DFT results

## TiTa2O6 (P-1), (010) surface
DFT-r2SCAN results
surface energy: 1.34 J/m²

## Ir3MoTi4 (I4/mmm, #139), (314) surface plane
DFT-r2SCAN results
surface energy: 2.66 J/m²

## Nb2AlC MAX phase (P63/mmc), (10-11) surface
DFT-r2SCAN results
surface energy: 2.40 J/m²

## NiGeO3 (R-3, #148), (10-17) surface plane
r2SCAN+U results
surface energy: 1.27 J/m²

## Nb6Li5O18 (P1, #1), (1-10) surface plane
DFT-r2SCAN results
surface energy: 0.97 J/m²

## Hf2CaN3 (Pnma, #62), (010) surface plane
DFT-r2SCAN results
surface energy: 1.14 J/m²

## Bi2CaNa (P4/mmm, #123), (111) surface plane
DFT-r2SCAN results
surface energy: 0.43 J/m²

## Ni2C6P2O9 (P-43m), (111) surface, no spin
r2SCAN+rVV10 results
surface energy: 0.09 J/m²

## Pd2YSr (P2_1/m, #11), (101) surface plane
r2SCAN+rVV10 results
surface energy: 0.97 J/m²

## HfNi2Sb (P6_3/mmc, #194), (11-20) surface plane, no spin
DFT-r2SCAN results
surface energy: 1.70 J/m²

## K2Mg2ZnO4 (C2/c), (110) surface
DFT-r2SCAN results
surface energy: 0.67 J/m²

## SnGe7Si16S48 (C2), (10-1) surface
DFT-r2SCAN results
surface energy: 0.67 J/m²

## AlZr2Si2 (P4/mbm, #127), (110) surface plane
DFT-r2SCAN results
surface energy: 1.45 J/m²

## ZrMoSi (Pnma), (101) surface
DFT (LDA) results
surface energy: 2.55 J/m²

## SnIn8Zn7P8S8 (P1, #1), (-412) surface plane
DFT-r2SCAN results
surface energy: 0.55 J/m²

## La5SbTe4 (I4/mmm, #139), (001) surface plane
r2SCAN+rVV10 results
surface energy: 0.56 J/m²

## AlAgSeS (Cc, #9), (110) surface plane
r2SCAN+rVV10 results
surface energy: 0.58 J/m²

## Nb3AsTe3 (P6_3/m, #176), (10-10) surface plane
DFT-r2SCAN results
surface energy: 0.73 J/m²

## Ni3CrSb4 (P-3m1, #164), (10-11) surface plane
DFT-r2SCAN results
surface energy: 0.85 J/m²

## AlTi7N8 (Fm-3m), (100) surface
DFT-PBEsol results
surface energy: 1.51 J/m²

## Ca2(CN2)F2 (P-3m1), (0001) surface
DFT-r2SCAN results
surface energy: 0.43 J/m²

## FeB-type NiY, (211) surface plane, no spin
DFT-r2SCAN results
surface energy: 1.30 J/m²

## Bi5MgLa3 (P6_3/mcm, #193), (30-34) surface plane
DFT-PBEsol results
surface energy: 0.69 J/m²

## Be5Hf (P6/mmm, #191), (21-31) surface plane
DFT-r2SCAN results
surface energy: 2.85 J/m²

## W4NbTa4 (I4/mmm, #139), (211) surface plane
DFT-r2SCAN results
surface energy: 3.21 J/m²

## GaAu (Pnma, #62), (011) surface plane
RPBE results
surface energy: 0.44 J/m²

## BaNa2GeO4 (P2_13, #198), (110) surface plane
DFT-r2SCAN results
remark: perhaps lowered by a distortion
surface energy: 0.48 J/m²

## Hg2AgBS4 (Pmn2_1, #31), (010) surface plane
r2SCAN+rVV10 results
surface energy: 0.37 J/m²

## Ti5Si2Sb (I4/mcm), (114) surface
DFT-r2SCAN results
surface energy: 1.91 J/m²

## In3Au3Ba (Pmmn, #59), (120) surface plane
DFT-r2SCAN results
surface energy: 0.69 J/m²

## Be2SnGeP4 (I-4), (110) surface
DFT-r2SCAN results
surface energy: 1.04 J/m²

## BaRhF5 (C2/c), (11-2) surface
DFT-r2SCAN results
surface energy: 0.43 J/m²